At the DD-RSH-CAM level, a Li dopant on a C site in β-silicon carbide (remark: a further charge may be stable) shows a highest stable charge of 3 e.